## MnRuAl$_{12}$ (space group Amm2)
DFT-r2SCAN results
logarithmic volume derivative of the magnetic moment: 12.4
bulk modulus B: 107 GPa